Calculated properties

C-type Y₂O₃, V(O)–Zr(Y) center, charge 0, spin 1/2, on the Y site with 6 O at a mean 2.28 Å, about C1 symmetry, nucleus: Y with 5 O at 2.23 to 2.32 Å, 4.3 Å from the atom with the most spin by DFT-HSE06 (remark: the isotropic part lacks core polarization) => A_iso(⁸⁹Y) -35.3 MHz, A_dip(⁸⁹Y) (A∥ = A_iso + 2A_dip) -3.81 MHz